{"formula": "Ta3Cr5", "sg": "Cmmm", "case": "+1.5% uniaxial strain along [010]", "xc": "r2SCAN", "longest distance from Cr to its first shell of neighbours [Å]": 3.135, "mean transverse strain [%]": -0.540}